Simulation summary

## a-InGaZnO$_{4}$ at a low density of 5.24 g/cm³, In atom (with a share of the trapped electrons; neighbours O at 2.08, 2.21 and 2.25 Å; nearest metal Zn at 2.66 Å; 2.96 Å from the defect) at interstitial H (charge -1; as a hydroxyl; nearest metals Ga at 2.5 Å, In at 2.6 Å, In at 2.9 Å, Ga at 2.9 Å and In at 3.0 Å)
r2SCAN results
remark: such values missed their lab check, which had only other elements; a learned potential made the glass; metals trap two of the electrons, and in HSE06 such forms are almost never as stable as charge +1; includes a lasting rearrangement of the glass
¹¹⁵In nuclear quadrupole coupling constant (C_Q): -431 MHz
EFG asymmetry parameter η: 0.25